indium- and gadolinium-codoped wurtzite AlN, with 8.33% and 8.33% of cation sites occupied, respectively, unstressed, one Al₄₀In₄Gd₄N₄₈ SQS, +P to −P along the lowest unconstrained path located, 48 f.u. switched
functional: DFT (PBEsol)
remark: not checked against measurements
switching barrier: 81.8 meV per formula unit

wurtzite ZnO with Be on 8.33% of the cation sites, (0001) film at +1% biaxial strain, one quasi-random Zn44Be4O48 cell, uniform polarization reversal through the layered hexagonal structure
functional: DFT (PBEsol)
remark: the same calculation in r2SCAN+rVV10 missed its lab check; real films switch at far lower fields
intrinsic coercive field from the path's steepest slope (forward): 25.8 MV/cm
intrinsic coercive field from the path's steepest slope (backward): 25.8 MV/cm

monoclinic hafnium(IV) oxide, vacancy–hydrogen complex (V_O–Hᵢ), O sublattice position coordinated by 4 Hf atoms, mean separation 2.20 Å, total spin magnetization 0 μB (charge state -1), 1 μB (charge state -2)
functional: DD-r²SCAN
mass-weighted displacement ΔQ between the charge states (-1/-2): 2.27 amu^½ Å
largest displacement of an atom between the charge states (-1/-2): 0.11 Å

beta-trisilicon tetranitride, hafnium–magnesium complex (Hf_Si–Mg_Si), in the q = 0 charge state
functional: DFT (r2SCAN)
remark: such values missed their lab check
initial-state Si 2p binding-energy shift from the perfect crystal (one atom 4.4 Å from the defect's centre, the lower in value of 2 sorts there): -0.66 eV
initial-state Si 2p binding-energy shift from the perfect crystal (one atom 4.4 Å from the defect's centre, the higher in value of 2 sorts there): -0.06 eV
initial-state N 1s binding-energy shift from the perfect crystal (one atom 4.5 Å from the defect's centre): 0.78 eV

aqueous Si-N scission with H₂F₃⁻ as the etching species (Si(CH₃)(OH)₂-NHSiH₃ cluster for SiCN), explicit solvation by 3 further H2O, 1 mol dm⁻³ etchant, by an associative mechanism
functional: PBE0-D3(BJ)/SMD//B3LYP-D4
remark: this method missed its lab check; in ωB97M-V/SMD it lies below a neighboring minimum, so is no barrier from that side
Gibbs energy of the second transition state relative to the separated reactants (Si-N breaks, 25 °C): 10.6 kJ/mol

H-Si(110) surface with each top Si atom singly terminated, etch step (*Si)(*SiH)2Si• + IF5(g) → (*Si)(*SiH)2SiF + IF4(g) (the dangling bond taking F from IF5), 1.25 nm² supercell
functional: HSE06-D3(BJ)//r²SCAN+rVV10
remark: its k-points omit Γ, so the gap may be too wide
lowest unoccupied level of the slab (after the step, with any gaseous product gone, relative to vacuum): -3.18 eV

bare (100) surface of MgO, ordered monolayer of the amine C4H11N (R-NH2 → RNH2*, R = butyl), Γ = 3.25 molecules nm⁻², 2/cell
functional: optB88-vdW on rev-vdW-DF2 geometries
remark: this kind of calculation missed its lab check; such changes were mostly too negative
change in work function on coating (the step in the vacuum level, with no band bending): -1.11 eV

clean TiO₂-terminated (001) surface of tetragonal SrTiO₃, etch step *OH + *OH → *O + H2O(g) (H2O forming from OH and a neighbouring OH; once the site has reacted with 2 HCl), surface unit cell of 1.21 nm²
functional: r²SCAN+rVV10
remark: not checked against measurements; the initial surface may have a lower form
activation barrier: 0.88 eV
reverse barrier (from the adsorbed products): 0.14 eV

hydroxylated bixbyite In2O3(111), with 3.4 bridging OH per nm², N atom (in C4H12NSi; bonded to 2 C and Si, and to In of the surface) of the adsorbed product of the step O-H* + SiH2(NEt2)2 → O-SiH2(NEt2)* + HNEt2, coverage 0.56 per nm²
functional: r²SCAN ΔSCF on r²SCAN+rVV10 geometries
remark: not checked against measurements; the product may have lower forms
core-level N 1s binding-energy shift (relative to N bonded to 2 C and Si in gaseous SiH2(NEt2)2): -0.46 eV
initial-state part of the N 1s shift (relative to N bonded to 2 C and Si in gaseous SiH2(NEt2)2): 0.89 eV
final-state (screening) part of the N 1s shift (relative to N bonded to 2 C and Si in gaseous SiH2(NEt2)2): -1.35 eV

amorphous gallium-zinc oxide (5:1 Ga:Zn), O atom (bonded to 3 Ga; 3.52 Å from the defect) at an O vacancy holding one H (charge -1; as H on metal; the missing O was bonded to 2 Ga and 2 Zn; nearest metals Zn at 1.6 Å, Ga at 1.8 Å, Ga at 2.1 Å, Zn at 2.2 Å and Ga at 3.2 Å)
functional: LAK on r²SCAN geometries
remark: such values missed their lab check; a learned potential made the glass; metals trap two of the electrons
quadrupole coupling C_Q of ¹⁷O: 5.29 MHz

HCOOH* → HCO* + OH* on CH₂CHCH₂-precovered Mo(321) (2.7 CH₂CHCH₂/nm²), 1.11 nm² surface supercell
functional: rev-vdW-DF2
remark: not checked against measurements
reaction energy (each species adsorbed separately): -1.53 eV

molybdenite (moly disulfide) (P6₃/mmc), oxygen–hydrogen complex (O_S–Hᵢ), 2H polytype, at the measured lattice, charge 0, Cs symmetry, local vibrational mode: the highest of 4, mainly a stretch of O-H
functional: hybrid DFT (HSE06)
harmonic wavenumber: 3702 cm-1